Simulation summary

Formula & Method & E − E_start [eV] \\
\hline
Si: silicon with 3 B and 1 Ga added, and 3 Si removed, structure 4e1a96 & r²SCAN & -0.63 \\
MoSe2: monolayer MoSe2 with 1 Mo, 1 Ti and 1 H added, structure b249c3 & PBEsol & -0.53 \\
AlN: AlN with 2 C and 1 H added, structure 7afd7b & PBEsol & -0.47 \\
HfO2: polar orthorhombic HfO2 with 1 N, 1 Zr and 3 H added, and 1 Hf and 1 O removed, in charge state +2, structure dd5d5b & PBEsol & -0.03 \\
WS2: monolayer WS2 with 1 S and 3 H added, structure e335e4 & PBEsol & -1.77 \\
Ru: the Ru(0001) surface with 4 N added, structure 0aeb0f & PBEsol & -0.89 \\
Cu: the Cu(111) surface with 2 C and 2 O added, and 1 Cu removed, structure d9c92c & PBEsol & 1.33 \\
ZrO2: monoclinic ZrO2 with 1 N, 1 Ti and 1 H added, and 1 Zr removed, in charge state −2, structure d59e8c & PBEsol & -2.44 \\